We ran r²SCAN+rVV10 on rhombohedral Y₈AsP₃Te₄ (space group R-3m) and found that its mean Bader charge (Y) is 1.74 e, its mean Bader charge (As) is -1.99 e, its mean Bader charge (P) is -2.10 e and its mean Bader charge (Te) is -1.42 e.

When rhombohedral BaRuF₆ (space group R-3m) is calculated with r²SCAN, the density is 5.01 g/cm³.

When CsTl2FeCl5 (space group I4/mcm) is calculated with r²SCAN+U+rVV10, the volume is 29.2 Å³/atom.

When Ti4Ni2P3 (space group Amm2) is calculated with r²SCAN, the resistivity times mean free path along worst axis is 38.0 ×10⁻¹⁶ Ω m².

When Cu2AgAu6 (space group C2/m) is calculated with r²SCAN, the states at the Fermi level per eV per atom of its element (Cu 3d) is 0.10, the states at the Fermi level per eV per atom of its element (Ag 4d) is 0.050 and the states at the Fermi level per eV per atom of its element (Au 5d) is 0.079.

We ran r²SCAN+rVV10 on orthorhombic YAsS₃ (space group Ama2) and found that its elastic constant (C11) is 76.4 GPa, its elastic constant (C12) is 18.7 GPa, its elastic constant (C13) is 13.7 GPa, its elastic constant (C22) is 42.2 GPa, its elastic constant (C23) is 25.9 GPa and its elastic constant (C33) is 21.5 GPa.

We ran r²SCAN on Hf₂SnN MAX phase (space group P6₃/mmc) and found that its reflectance (450 nm) is 57 %, its reflectance (550 nm) is 56 %, its reflectance (633 nm) is 50 % and its reflectance (650 nm) is 51 %.

When SrSO4 (space group Pnma) is calculated with r²SCAN, the calculated least direct gap is 6.76 eV.

When orthorhombic AgAuF₇ (space group Pnma) is calculated with r²SCAN, the electron mass (along a) is 1.3 m_e, the electron mass (along b) is 14 m_e and the electron mass (along c) is 19 m_e.

We ran r²SCAN on hcp Co (space group P63/mmc) and found that its interband ε2 (0.5 eV) is 21, its interband ε2 (0.75 eV) is 17, its interband ε2 (1 eV) is 20, its interband ε2 (1.25 eV) is 35, its interband ε2 (1.5 eV) is 38 and its interband ε2 (2 eV) is 32.

We ran r²SCAN on orthorhombic CrMn₂B₆ (space group Immm) and found that its quadrupole coupling size (Mn) is 55.7 MHz and its highest NQR line (Mn) is 14.9 MHz.

We ran r²SCAN+rVV10 on monoclinic C₁₃H₂₂O₃ (space group P2₁) and found that its mean Bader basin volume (C) is 7.5 Å³, its mean Bader basin volume (H) is 6.1 Å³ and its mean Bader basin volume (O) is 15.4 Å³.